Simulation summary

| Formula | System | Method | Remark | Result |
|---|---|---|---|---|
| an O vacancy with added H near the interface of amorphous ZrO2 on amorphous SiO2 | 1.2 Å into the amorphous ZrO2 from interface 1 | DFT-r2SCAN | one site in one model; not checked against measurements | binding energy Eb referenced to an isolated H atom, positive for a bound state, with the defect charge unchanged at +1 3.51 eV; hydrogen binding energy (positive when bound, relative to the free atom) for EF at the bottom of the conduction band of amorphous ZrO₂ 2.55 eV |
| B on Si's site with added H near the interface of Si3N4 on Si(001) | 9.3 Å into the Si from interface 1 | DFT-r2SCAN | one site in one model; not checked against measurements | binding energy Eb referenced to an isolated H atom, positive for a bound state, with the defect charge unchanged at -1 1.33 eV; E_bind (isolated H atom reference, EF = E_VBM(Si), > 0 if bound) 2.28 eV; E_bind (isolated H atom reference, EF = EV + Eg/2 of Si, > 0 if bound) 1.91 eV; binding energy Eb with respect to a free H atom (EF at the Si CBM, Eb > 0 if bound) 1.53 eV |
| a Si dangling bond (backed by two Si and one O) with added H near the interface of HfSiO4 on Si(001) | 0.7 Å into the Si from interface 1, the upper (001) face of Si against HfSiO4 | DFT-HSE06 | one site in one model; a lower structure may be missing; this method missed its lab check | binding energy Eb referenced to an isolated H atom, positive for a bound state, with the defect charge unchanged at 0 3.54 eV; E_bind (isolated H atom reference, EF = E_VBM(Si), > 0 if bound) 3.18 eV; E_bind (isolated H atom reference, EF = EV + Eg/2 of Si, > 0 if bound) 3.54 eV; binding energy Eb with respect to a free H atom (EF at the Si CBM, Eb > 0 if bound) 3.47 eV |
| an O vacancy with added H near the interface of amorphous La2O3 on amorphous SiO2 | 6.0 Å into the amorphous SiO2 from interface 1 | DFT-HSE06 | one site in one model; not checked against measurements | binding energy Eb referenced to an isolated H atom, positive for a bound state, with the defect charge unchanged at 0 1.48 eV |
| As on Ga's site with added H near the interface of Al2O3 on cation-terminated In0.5Ga0.5As(001) | 3.1 Å into the In0.5Ga0.5As from interface 1, the upper cation-terminated (001) face of In0.5Ga0.5As against Al2O3 | HISS | one site in one model; the defect moves or rebonds away from this site; the passivant doesn't stay bonded at the defect; not checked against measurements | H binding energy relative to the gas-phase atom (positive when bound, electron chemical potential at the In₀.₅Ga₀.₅As CBM) 1.84 eV |
| a Ga dangling bond (backed by three N) with added H near the interface of HfO2 on GaN(0001) | 0.7 Å into the GaN from interface 1, the Ga face, (0001), of GaN against HfO2 | DFT-r2SCAN | one site in one model; a lower structure may be missing; not checked against measurements | energy cost of removing the bound H as a free atom with EF at mid-gap of GaN 2.53 eV; H binding energy relative to the gas-phase atom (positive when bound, electron chemical potential at the GaN CBM) 3.54 eV |
| Mg on Ga's site with added H near the interface of pseudomorphic Al0.25Ga0.75N on GaN(0001) | 3.7 Å into the GaN from interface 1, the Ga face, (0001), of GaN against Al0.25Ga0.75N | HISS | one site in one model; not checked against measurements | binding energy Eb referenced to an isolated H atom, positive for a bound state, with the defect charge unchanged at 0 3.96 eV; binding energy with respect to free atomic hydrogen (positive if favorable) for a Fermi level at the GaN valence band edge 3.96 eV; energy cost of removing the bound H as a free atom with EF at mid-gap of GaN 2.33 eV; H binding energy relative to the gas-phase atom (positive when bound, electron chemical potential at the GaN CBM) 0.30 eV |
| an O dangling bond (backed by three Hf) with added H near the interface of amorphous HfO2 on monolayer MoS2 | 1.5 Å into the amorphous HfO2 from interface 2 | HSE06+D3(BJ) | one site in one model; the defect moves or rebonds away from this site; a lower structure may be missing; not checked against measurements | energy released on binding a free H atom, Fermi level at the valence band maximum of monolayer MoS₂ 4.18 eV |